Simulation summary

Calculations on a pair of neutral Sc and Tc atoms in vacuum (lowest-lying state found, classical elastic scattering, repulsive part of the interaction, vs. relative kinetic energy) with scalar-relativistic ωB97M-V (remark: not checked against measurements) yield a σ<sub>MT</sub>(E = 100 eV) of 3.67 Å², a σ<sub>MT</sub>(E = 300 eV) of 2.37 Å², a σ<sub>MT</sub>(E = 1000 eV) of 1.32 Å² and a σ<sub>MT</sub>(E = 3000 eV) of 0.661 Å². With CCSD(T)//ωB97X-D3(BJ), we obtain for the reaction La(OH)<sub>3</sub>(g) → La(OH)<sub>2</sub>(g) + OH(g) (remark: not checked against measurements) a BDE at 0 K of 5.21 eV. With optB88-vdW//r2SCAN+rVV10, we obtain for the reaction Mo(NMe2)4 → Mo(NMe2)3* + NMe2* (with one of the surface's OH pulled off it and onto the Mo in the product's settled form, so that the unit has no bond to the surface; Mo(NMe2)4 = tetrakis(dimethylamido)molybdenum) on amorphous Al2O3 with 7.2 OH per nm² (1.11 nm² cell) (remark: r2SCAN+rVV10 missed its lab check on barriers; a higher saddle may lie on the way; a lower, reacted state exists; a structure isn't fully relaxed; crowded by its periodic images; one patch of a glass that a learned potential made; other bonds change too; the slab has a lower form) an activation barrier from the adsorbed state of 1.43 eV. With r2SCAN, we obtain for an unsupported (10-10) film with a thickness of 1.78 nm, made of TaN in P-6m2 (Ta-terminated upper face, dissimilar lower face, 14 atomic layers) (remark: not checked against measurements) an energy ΔE above the bulk crystalline phase (T = 0 K) of 0.231 eV/atom and an energy relative to bulk, normalised to the nominal surface area (T = 0 K) of 3.05 J m⁻². Calculations on the reaction Ru(dmbd)(CO)3(g) → Ru(s) + dmbd(g) + 3 CO(g) (dmbd: 2,3-dimethylbutadiene) with ωB97M-V with measured sublimation enthalpies (remark: this method missed its lab check) yield a ΔH<sub>rxn</sub>(298 K) of 1.36 eV. Calculations on the homogeneous gas reaction in which Co(CO)<sub>3</sub> oxidatively adds CH<sub>3</sub>CH<sub>2</sub>I to afford Co(C<sub>2</sub>H<sub>5</sub>)I(CO)<sub>3</sub> with ωB97M-V//ωB97X-D3(BJ) yield a κ<sub>Eckart</sub> (highest TS, 100 °C) of 1.1, a κ<sub>Eckart</sub> (highest TS, 200 °C) of 1.1, a κ<sub>Eckart</sub> (highest TS, 300 °C) of 1 and a κ<sub>Eckart</sub> (highest TS, 400 °C) of 1. Calculations on a pair of neutral Zn and Ba atoms in vacuum (lowest-energy state found, zero impact parameter, as a function of c.m. collision energy) with scalar-relativistic LDA (remark: not checked against measurements) yield a classical turning point at 1000 eV of 0.649 Å and a classical turning point at 3000 eV of 0.4626 Å. With ωB97M-V//ωB97X-D3(BJ), we obtain for the gas-phase reaction WF6 + Si(OH)(OSiH3)3 → W(OSi(OSiH3)3)F5 + HF (second reactant: a molecular model of a lone silanol; surface modeled: silica) (remark: not checked against measurements) a singlet TS enthalpy relative to isolated reactants (T = 298 K) of 48.1 kJ/mol. Calculations on NiLaAsO in P4/nmm (r²SCAN geometry) with r2SCAN yield a ballistic conductance per unit area across the (001) plane of 0.0349 ×10¹⁵ S/m², a ballistic conductance per unit area across the (100) plane of 0.568 ×10¹⁵ S/m², a ballistic conductance per unit area across the (110) plane of 0.535 ×10¹⁵ S/m², a ballistic conductance per unit area across the (101) plane of 0.509 ×10¹⁵ S/m² and a ballistic conductance per unit area across the (111) plane of 0.506 ×10¹⁵ S/m². With PBEsol, we obtain for the band of the O-C stretch of C bonded to Mo and O (the lower in wavenumber of 2 such; one mode per cell) at the reacting site after the step Mo(CO)6 → Mo(CO)5* + CO on hydroxylated (-111)-oriented monoclinic HfO<sub>2</sub> surface with 2.3 × 10¹⁴ terminal and 2.3 × 10¹⁴ bridging OH per cm² (A<sub>cell</sub> = 1.3 nm²) (remark: such values missed their lab check in r2SCAN+rVV10; the product may have lower forms) a band position (harmonic approximation) of 1863 cm^-1. Calculations on PH3 adsorbed on Rh(111) with optB88-vdW//rev-vdW-DF2 (remark: the same calculation in rev-vdW-DF2 missed its lab check) yield a binding energy to the surface (negative if bound) of -1.70 eV. Calculations on an N atom (in C12H33HfN4; bonded to 2 C and Hf; one of 3 alike) of reacted Hf(NEtMe)4 (turned into C12H33HfN4 (with H from the slab, on O)) on SiO<sub>2</sub> (amorphous, 4.1 surface OH per nm²) (surface coverage 0.69 nm⁻²) with HSE06 ΔSCF on r2SCAN+rVV10 geometries (remark: not checked against measurements; one small patch, and a learned potential made the glass; the surface is metastable, as it has a lower form; other products may be lower) yield a ΔBE(N 1s) relative to N bonded to 2 C and 1 Hf in Hf(NEtMe)4(g) of -0.70 eV.